DFT results

## elementary step SiHCl₃* → SiHCl₂* + Cl* on Mo₃Si(110) (Si termination) with CO pre-adsorbed at 3.0 per nm², surface cell area 1.35 nm²
RPBE//rev-vdW-DF2 results
remark: not checked against measurements
reaction energy (each species adsorbed separately): -0.70 eV

## bare Cu(111), Si atom (bonded to 3 O and C) of intact adsorbed SiPh(OMe)3, coverage 0.67 per nm²
RPBE ΔSCF on r²SCAN+rVV10 geometries results
remark: its lab check passed, but had no case like this
core-level Si 2p3/2 binding energy (from the Fermi level, calibrated to one measured line): 102.30 eV

## the reaction CH3CH(CH3)OH* → CH3CH(CH3)O* + H* on Rh(111) precovered with 3.0 PF3 per nm², 1.01 nm² cell
harmonic transition-state theory on RPBE//rev-vdW-DF2 results
remark: may be too fast, as any rise to the separated fragments isn't counted
log10 of the forward rate constant in s⁻¹ (200 °C): 3.8
log10 of the forward rate constant in s⁻¹ (300 °C): 5.4
log10 of the forward rate constant in s⁻¹ (400 °C): 6.5

## hexacarbonyl(tert-butylacetylene)dicobalt adsorbed on pristine Ir(111), molecularly adsorbed at 0.63 per nm²
r²SCAN+rVV10 results
remark: partly dissociated, with a bond stretched by over 18%; at best metastable, as a reacted form is lower in r2SCAN+rVV10
shortest bond from adsorbate Co to surface Ir: 2.56 Å
largest change in Co-Co bond length on adsorption: 2.214 Å
largest change in Co-C bond length on adsorption: 1.299 Å
largest change in C-C bond length on adsorption: 0.135 Å

## otherwise unpassivated GaN(101̄0) surface, reaction OH* + H* → O* + H2(g) (elimination from an adsorbed fragment; the group's H leaves with the other site's H, and its O atom bonds to that site) at two bonded surface atoms (Ga-OH and N-H), 1.32 nm² surface cell
r²SCAN+rVV10 results
remark: not checked against measurements
activation barrier: 4.76 eV
reverse barrier (from an intermediate): 0.69 eV

## Fe_4 cluster supported on bare rutile TiO₂(110), most stable of the structures adsorbed flat
r²SCAN+rVV10 results
remark: depends on the slab's thickness
shortest Fe-Fe distance within the cluster: 2.44 Å
shortest distance to a surface O atom: 1.98 Å
net Bader charge on the cluster: 2.16 e
net Hirshfeld spin moment on the cluster: 12.2 μB
adhesion energy against the free cluster frozen in this shape (positive if bound): 6.80 eV

## β-Si₃N₄(101̄0) surface, modified from bare by replacing 2 N with 3 O (3.0 nm⁻²), recoil ejection of SiO from the surface, outward-normal kick to the whole SiO group incl. shared ligands, 2 Si-N, 1 Si-O and 1 O-Si bonds to the surface, Si 0.88 Å below the highest atom, 1.32 nm² cell, 0 K, one trajectory, 13.9 eV recoil
r²SCAN molecular dynamics results
gain in potential energy (at 7.15 fs): 2.90 eV
gain in potential energy (at 15.75 fs): 6.37 eV
gain in potential energy (at 27.02 fs): 8.95 eV
gain in potential energy (at 43.82 fs): 9.62 eV
gain in potential energy (at 63.62 fs): 10.41 eV
gain in potential energy (at 86.82 fs): 9.82 eV

## intermediate minimum on the potential energy surface for the gas-phase ligand exchange Ta(CH₃)₂Cl₃ + Al(CH₃)₃ → Ta(CH₃)₃Cl₂ + Al(CH₃)₂Cl, in the singlet state, with the new bonds and those yet to be cleaved
PBE0-D3(BJ)//ωB97X-D3(BJ) results
remark: not checked against measurements
enthalpy at 298 K relative to the separated reactants: -36.0 kJ/mol